First-principles data

We ran r2SCAN on BOs$_{2}$ (space group P6$_{3}$/mmc, no. 194) and found that its heat of formation is -0.1 eV per atom.
We ran r2SCAN+U on CuNi$_{3}$O$_{4}$ (space group I4/mmm, no. 139) and found that its D$_{calc}$ is 6.87 g/cc, its decomposition energy (negative if stable) is 64 meV per atom and its total DOS at the Fermi energy is 0.30 per eV per atom.
When CuS (space group P42/mmc) is calculated with r2SCAN+rVV10, the D$_{calc}$ is 4.51 g/cc, the decomposition energy (negative if stable) is 95 meV per atom, the cohesive energy is 3.80 eV per atom and the total DOS at the Fermi energy is 0.39 per eV per atom. Experimentally, CuS (P63/mmc) has a cohesive energy of 670.2 kJ/mol (standard enthalpy of atomisation at 298 K). Experimentally, CuS (covellite, P63/mmc) has a density of 4.8 g/cm³.
When BiHgPb$_{2}$Pd$_{2}$ (space group Fmm2, no. 42) is calculated with PBEsol with the coupling to phonons, the Sommerfeld coefficient is 7.69 mJ/(mol K²).